First-principles data

otherwise H-passivated Si(001)-2×1 surface with rebonded SB steps, reaction PH3(g) → PH2* + H* (dissociative adsorption) at the two atoms of the upper terrace's last dimer (bare Si and bare Si), A = 4.73 nm² per surface cell by HSE06-D3(BJ)//r²SCAN+rVV10 (remark: r2SCAN+rVV10 missed its lab check on barriers) -> activation barrier (from the adsorbed state) 0.58 eV, transition-state energy (relative to the separated reactants) -0.45 eV, reverse barrier 1.95 eV
α-cristobalite SiO<sub>2</sub>(101) surface with 4.9 Si-H groups per nm², reaction Si-H* + HfCl4 → Si-Cl* + HfHCl3, A = 1.63 nm² per cell by r²SCAN+rVV10 (remark: this method missed its lab check on barriers) -> activation barrier (from the adsorbed state) 1.05 eV, transition-state energy (relative to the separated reactants) 0.66 eV